Crystal	System	Functional	Remark	Arrhenius activation energy of the reaction from the adsorbed state (250 °C) [eV]	Log10 of the prefactor of the reaction from the adsorbed state in s⁻¹ (250 °C)	Log10 of the rate constant of the reaction from the adsorbed state in s⁻¹ (250 °C)	Log10 of the reverse rate constant in s⁻¹ (250 °C)	Log10 of the forward rate per site in s⁻¹, ignoring the reverse reaction (250 °C)
NH2-terminated α-cristobalite SiO2(101) (4.9 NH2/nm²)	reaction N-H* + RuO4 → N-RuO3(OH)*, 1.63 nm² cell, gas at 10 Pa	transition-state theory on r2SCAN+rVV10	this method missed its lab check on sticking probabilities; the slab has a lower form; the surface is metastable, as it has a lower form	1.32	12.4	-0.4	8.6	-8.1